Computed values

formula & symmetry & method & result \\
\hline
AlLaAg2 & R-3m & PET-OMAD-S (machine-learned potential) & shear modulus (Hill average) 24.89 GPa; Young's modulus (Hill average) 66.28 GPa; elastic constant C11 118.1 GPa; elastic constant C12 58.22 GPa; elastic constant C13 41.31 GPa; elastic constant C33 85.55 GPa \\
WRu2Ir & Cmcm & MACE-MPA-0 (machine-learned potential) & shear modulus (Hill average) 201.7 GPa; Young's modulus (Hill average) 515.6 GPa; Poisson's ratio (Hill average) 0.278; longitudinal speed of sound in a polycrystal 6.309 km/s; transverse speed of sound in a polycrystal 3.500 km/s; elastic Debye temperature 475.2 K \\
magnesium lutetium hafnium oxide MgLu2HfO6 & No. 148 & r2SCAN meta-GGA & shear modulus (Hill average) 77.29 GPa; Young's modulus (Hill average) 193.1 GPa; elastic constant C11 349.6 GPa; elastic constant C12 129.5 GPa; elastic constant C13 47.94 GPa \\
Ca1 Ge1 Rh3 Si1 & No. 187 & PET-OMAD-S (machine-learned potential) & shear modulus (Hill average) 79.68 GPa; Young's modulus (Hill average) 203.2 GPa; elastic constant C11 229.6 GPa; elastic constant C12 80.13 GPa; elastic constant C13 113.0 GPa; elastic constant C33 314.4 GPa \\
Al2 B1 Ga1 N4 & No. 6 & DFT (PBEsol) & shear modulus (Hill average) 126.4 GPa; Young's modulus (Hill average) 318.6 GPa; Poisson's ratio (Hill average) 0.261; Vickers hardness (empirical estimate) 19.08 GPa; longitudinal speed of sound in a polycrystal 9.651 km/s \\
Ge1 H6 K2 O6 & No. 148 & DFT (PBEsol) & shear modulus (Hill average) 15.97 GPa; Young's modulus (Hill average) 42.50 GPa; elastic constant C11 62.22 GPa; elastic constant C12 19.93 GPa; elastic constant C13 39.76 GPa \\
Ca1 Co1 H1 P1 & No. 166 & SevenNet-l3i5 (machine-learned potential) & shear modulus (Hill average) 27.64 GPa; Young's modulus (Hill average) 74.15 GPa; elastic constant C11 119.4 GPa; elastic constant C12 77.86 GPa; elastic constant C13 45.03 GPa; elastic constant C33 127.8 GPa \\
rubidium potassium sodium sulfide Rb3KNa4S4 & No. 107 & MACE-MPA-0 (machine-learned potential) & shear modulus (Hill average) 10.55 GPa; Young's modulus (Hill average) 27.57 GPa; highest zone-centre vibration of the computed cell 221.8 cm⁻¹; energy of mixing from KNaS and RbNaS in the P4/nmm structure 2.326 meV/atom; Poisson's ratio (Hill average) 0.307; longitudinal speed of sound in a polycrystal 3.855 km/s \\